[PBEsol] orthorhombic AlInBP3 [Pmn21]: mh* (harmonic average over directions) = 0.286 m_0, Hill-averaged shear modulus GH = 52.48 GPa, isotropic Young's modulus in the Voigt–Reuss–Hill (VRH) scheme = 132.1 GPa, Poisson's ratio νH in the Hill approximation = 0.259, Vickers hardness predicted by an empirical model = 7.924 GPa
[r²SCAN+rVV10] monoclinic magnesium vanadium iodide Mg2VI6 [C2/m], freestanding sheet, 1 layer: net spin moment = 0.3 μB/atom
[HSE06] Hf6Zr2CN7 [Pmmm], neutral Zr vacancy (next to 2 C and 4 N), 32-atom cell: DOS near EF (about ±0.4 eV) = 0.200 states/eV per atom
[HSE06] monoclinic Au-Zn-Al compound Au5Zn2Al2 [C2/m], (010)-oriented surface, 6.5 Å film: work function φ = 4.6 eV
[PBEsol] hexagonal hafnium zirconium gallium antimonide Hf3Zr7Ga3Sb3 [P-62m], neutral Hf-on-Zr antisite (HfZr) (15-fold site), 32-atom cell: DOS near EF (about ±0.4 eV) = 0.603 states/eV per atom
[r2SCAN] orthorhombic Ru-Ni-Pt compound RuNi3Pt2 [Amm2]: average distance between Pt and its 12 nearest neighbours = 2.643 Å
[DD-RSH-CAM] tetragonal magnesium beryllium selenide MgBeSe2 [I-42d], substitutional As on the Se site (AsSe), 1 in 16: calculated largest Eg near the Fermi energy = 1.919 eV, calculated energy gap between occupied and unoccupied states = 1.562 eV, total spin magnetic moment of the cell = 1 μ_B, highest spin moment of any atom = 0.353 μ_B
[vdW-DF2] tetragonal Mn-Fe compound MnFe7 [I4/mmm], (100)-oriented surface, 3.9 Å film (remark: doubtful): work function φ = 4.6 eV
[HISS] monoclinic barium silver germanide Ba4AgGe [C2/c], (001)-oriented surface, 9.2 Å film: DOS near EF (about ±0.2 eV) = 0.733 states/eV per atom
[SCAN+rVV10] trigonal barium nickel fluoride Ba2NiF6 [P-3m1]: ΔEf = -3.7 eV per atom
[HSE06+D3(BJ)] Ti2PS2 [R-3m], sheet, 1 layer (remark: doubtful: it includes the strain energy of another functional's geometry): ΔEf = -1.3 eV per atom
[r2SCAN] orthorhombic SrKBrI2 [Cmcm], neutral I monovacancy (VI), 30-atom cell: total spin magnetic moment of the cell = 1 μ_B, highest spin moment of any atom = 0.066 μ_B